DFT results

[ωB97X-D3(BJ)] gaseous GaH3(PH3), name: trihydrido(phosphine)gallium: center-to-ligand Ga-H separation = 1.574 Å, distance between the gallium and phosphorus atoms = 2.514 Å, angle subtended at Ga by two H atoms = 118 °, θ(H–Ga–P) = 97 °
[ωB97X-D3(BJ)] gaseous GaH2(NiPr2)⁺, doublet, cation of: (diisopropylamido)dihydridogallium: center-to-ligand Ga-H separation = 1.542 Å, distance between the gallium and nitrogen atoms = 1.973 Å, angle subtended at Ga by two H atoms = 138 °, θ(H–Ga–N) = 111 °